First-principles data

Within HSE06, Zr on Ga's site next to a vacancy of O in β-Ga2O3 in C2/m (on the Ga site with 6 O neighbours at a mean 2.00 Å and the O site with 3 Ga neighbours at a mean 1.87 Å, net spin 0 μB at charge +1 and 1 μB at charge 0) (remark: the pair isn't bound at some charges; from an extrapolated curve; such values missed their lab check) is found to have a Franck–Condon relaxation energy in charge state 0 after a vertical transition from charge state +1 of 1.37 eV and a Huang–Rhys factor for lattice relaxation after the charge-state change +1 → 0, evaluated in charge state 0 of 46.
Within r²SCAN, N_i in wurtzite AlN in P6_3mc (total spin moment of 1 μB in the 0 charge state and 0 μB in the -1 charge state) (remark: such values missed their lab check) is found to have a Franck–Condon relaxation energy in charge state 0 after a vertical transition from charge state -1 of 1.16 eV, a Huang–Rhys factor for lattice relaxation after the charge-state change -1 → 0, evaluated in charge state 0 of 27, a 1D effective phonon energy ħΩ, charge 0, 0/-1 CCD of 38 meV, a Franck–Condon relaxation energy in charge state -1 after a vertical transition from charge state 0 of 1.25 eV, a Huang–Rhys factor for lattice relaxation after the charge-state change 0 → -1, evaluated in charge state -1 of 19 and a 1D effective phonon energy ħΩ, charge -1, 0/-1 CCD of 60 meV.
Within HSE06, Zr_i in m-ZrO2 (μ_tot(q = 0) = 0 μB, μ_tot(q = -1) = 1 μB, q = 0 in a metastable atomic configuration) (remark: from an extrapolated curve; such values missed their lab check) is found to have a Franck–Condon relaxation energy in charge state -1 after a vertical transition from charge state 0 of 1.12 eV.
Within HSE06, V_O–Ca_Hf in baddeleyite-type HfO2 (O site with Hf coordination number 3 and average bond distance 2.08 Å, supercell moment 0 μB for charge +2, 1 μB for charge +1, metastable atomic arrangement for charge +1) (remark: one charge is never the lowest (negative U); such values missed their lab check) is found to have a Franck–Condon relaxation energy in charge state +2 after a vertical transition from charge state +1 of 1.19 eV, a Huang–Rhys factor for lattice relaxation after the charge-state change +1 → +2, evaluated in charge state +2 of 39, a 1D effective phonon energy ħΩ, charge +2, +2/+1 CCD of 25 meV, a Franck–Condon relaxation energy in charge state +1 after a vertical transition from charge state +2 of 1.13 eV, a Huang–Rhys factor for lattice relaxation after the charge-state change +2 → +1, evaluated in charge state +1 of 37 and a 1D effective phonon energy ħΩ, charge +1, +2/+1 CCD of 25 meV.
Within HISS, Cu_i–C_O in α-quartz SiO2 (total spin moment of 2 μB in the +1 charge state and 1 μB in the 0 charge state) (remark: the spin is unsure; such values missed their lab check) is found to have a Franck–Condon relaxation energy in charge state +1 after a vertical transition from charge state 0 of 1.13 eV and a Franck–Condon relaxation energy in charge state 0 after a vertical transition from charge state +1 of 1.42 eV.
H_i–Mo_In in bixbyite In2O3 in Ia-3 (6-fold O-coordinated In site, mean distance 2.19 Å, total magnetic moment 1 μB for q = +3 and 2 μB for q = +2) was studied in r²SCAN (remark: the pair isn't bound at some charges; such values missed their lab check), where its Franck–Condon relaxation energy in charge state +3 after a vertical transition from charge state +2 equals 0.89 eV, its Huang–Rhys factor for lattice relaxation after the charge-state change +2 → +3, evaluated in charge state +3 equals 18, its 1D effective phonon energy ħΩ, charge +3, +3/+2 CCD equals 43 meV and its 1D effective phonon energy ħΩ, charge +2, +3/+2 CCD equals 41 meV.
V_Te in sphalerite-type CdTe (total spin moment of 1 μB in the +1 charge state and 0 μB in the 0 charge state) was studied in r²SCAN (remark: one charge is never the lowest (negative U); such values missed their lab check), where its Franck–Condon relaxation energy in charge state 0 after a vertical transition from charge state +1 equals 1.16 eV.
Ge on Si's site next to Ti on Si's site in 4H-SiC in P63mc (on the hexagonal site of Si and the quasi-cubic site of Si, net spin 0 μB at charge 0 and 1 μB at charge -1) was studied in HISS (remark: the pair isn't bound at some charges; such values missed their lab check), where its Franck–Condon relaxation energy in charge state 0 after a vertical transition from charge state -1 equals 0.45 eV, its Huang–Rhys factor for lattice relaxation after the charge-state change -1 → 0, evaluated in charge state 0 equals 5.8, its 1D effective phonon energy ħΩ, charge 0, 0/-1 CCD equals 72 meV, its Franck–Condon relaxation energy in charge state -1 after a vertical transition from charge state 0 equals 0.44 eV, its Huang–Rhys factor for lattice relaxation after the charge-state change 0 → -1, evaluated in charge state -1 equals 5.9 and its 1D effective phonon energy ħΩ, charge -1, 0/-1 CCD equals 68 meV.
Within r²SCAN, H_i–Fe_Ga in wurtzite GaN in P6_3mc (μ_tot(q = +1) = 5 μB, μ_tot(q = 0) = 4 μB, q = +1 in a metastable atomic configuration) (remark: such values missed their lab check) is found to have a Franck–Condon relaxation energy in charge state +1 after a vertical transition from charge state 0 of 0.52 eV and a Franck–Condon relaxation energy in charge state 0 after a vertical transition from charge state +1 of 1.28 eV.
Within HSE06, V_Zn in cubic ZnS (total spin moment of 0 μB in the 0 charge state and 1 μB in the -1 charge state) (remark: one charge is never the lowest (negative U); such values missed their lab check) is found to have a Franck–Condon relaxation energy in charge state -1 after a vertical transition from charge state 0 of 2.41 eV.
Within r²SCAN, Cu_Y in cubic Y2O3 in Ia-3 (Y site with O coordination number 6 and average bond distance 2.28 Å, supercell moment 1 μB for charge +1, 2 μB for charge 0, metastable atomic arrangement for charge +1) (remark: may be a broken-symmetry spin state; from an extrapolated curve; such values missed their lab check) is found to have a Franck–Condon relaxation energy in charge state +1 after a vertical transition from charge state 0 of 0.76 eV and a Huang–Rhys factor for lattice relaxation after the charge-state change 0 → +1, evaluated in charge state +1 of 17.
Within DD-r2SCAN, Tc_Al in α-Al2O3 in R-3c (total spin moment of 2 μB in the +2 charge state and 3 μB in the +1 charge state) (remark: such values missed their lab check) is found to have a Franck–Condon relaxation energy in charge state +2 after a vertical transition from charge state +1 of 1.15 eV, a Huang–Rhys factor for lattice relaxation after the charge-state change +1 → +2, evaluated in charge state +2 of 14, a 1D effective phonon energy ħΩ, charge +2, +2/+1 CCD of 74 meV, a Franck–Condon relaxation energy in charge state +1 after a vertical transition from charge state +2 of 1.30 eV, a Huang–Rhys factor for lattice relaxation after the charge-state change +2 → +1, evaluated in charge state +1 of 15 and a 1D effective phonon energy ħΩ, charge +1, +2/+1 CCD of 77 meV.
Within DD-r2SCAN, Sc_Sn in rutile SnO2 (total spin moment of 1 μB in the 0 charge state and 0 μB in the -1 charge state) (remark: from an extrapolated curve; such values missed their lab check) is found to have a Franck–Condon relaxation energy in charge state 0 after a vertical transition from charge state -1 of 1.21 eV and a Huang–Rhys factor for lattice relaxation after the charge-state change -1 → 0, evaluated in charge state 0 of 36.
Within HISS, La_Zr in HfZrO4 in Pc (total spin moment of 3 μB in the +2 charge state and 2 μB in the +1 charge state) (remark: the same atoms are lower as another defect; the spin is unsure; such values missed their lab check) is found to have a Franck–Condon relaxation energy in charge state +2 after a vertical transition from charge state +1 of 1.34 eV, a Huang–Rhys factor for lattice relaxation after the charge-state change +1 → +2, evaluated in charge state +2 of 43, a 1D effective phonon energy ħΩ, charge +2, +2/+1 CCD of 27 meV, a Franck–Condon relaxation energy in charge state +1 after a vertical transition from charge state +2 of 1.50 eV, a Huang–Rhys factor for lattice relaxation after the charge-state change +2 → +1, evaluated in charge state +1 of 45 and a 1D effective phonon energy ħΩ, charge +1, +2/+1 CCD of 29 meV.
Within HISS, V_As–Zn_Ga in zincblende GaAs (total spin moment of 1 μB in the -1 charge state and 0 μB in the -2 charge state) (remark: one charge is never the lowest (negative U); such values missed their lab check) is found to have a Franck–Condon relaxation energy in charge state -1 after a vertical transition from charge state -2 of 0.60 eV and a Franck–Condon relaxation energy in charge state -2 after a vertical transition from charge state -1 of 0.58 eV.
Within HISS, F on O's site in Si2N2O in Cmc21 (net spin 0 μB at charge +1 and 1 μB at charge 0) (remark: one charge is never the lowest (negative U); such values missed their lab check) is found to have a Franck–Condon relaxation energy in charge state +1 after a vertical transition from charge state 0 of 2.77 eV.